| Compound | Symmetry | Functional | Result |
|---|---|---|---|
| Zn2Al3MnS8 | R-3m | PET-OMat-S (machine-learned potential) | formation energy -0.92 eV/atom |
| In2F3 | C2/m | DFT-HSE06 | lattice constant a 15.68 Å; lattice constant b 4.312 Å; lattice constant c 6.000 Å; density 5.084 g/cm³; mean distance to the nearest neighbour 2.227 Å; β of the conventional cell 112.6 ° |